DFT results

According to r2SCAN+U+rVV10, CoSnO4 (space group Pnma) has a formation enthalpy of -1.37 eV atom⁻¹. At the r2SCAN+rVV10 level, TiTa2O7 (space group P-1, triclinic) shows a formation enthalpy of -3.18 eV atom⁻¹. At the r2SCAN+rVV10 level, CuMoS2 (space group P2_1/c, monoclinic) shows a formation enthalpy of -0.67 eV atom⁻¹. According to r2SCAN+U, Cu5FeGa2Rh4O13 (space group P-6m2, hexagonal) has a formation enthalpy of -1.17 eV atom⁻¹.